Computed values

| Compound | System | Functional | Remark | Outward translational energy of desorbed CuH (estimated, 5.279 eV recoil) [eV] | Outward translational energy of desorbed CuH (estimated, 5.569 eV recoil) [eV] | Outward translational energy of desorbed CuH (estimated, 5.875 eV recoil) [eV] | Outward translational energy of desorbed CuH (estimated, 7.367 eV recoil) [eV] |
|---|---|---|---|---|---|---|---|
| surface obtained by adding 6.1 H atoms per nm² to bare Cu(111) | recoil ejection of Cu from the surface, outward normal recoil of Cu (9 Cu-Cu, 2 Cu-H surface bonds, depth 0.94 Å below the top atom), cell area 0.66 nm², 0 K | r²SCAN molecular dynamics | not checked against measurements | 0.08 | 0.32 | 0.52 | 1.92 |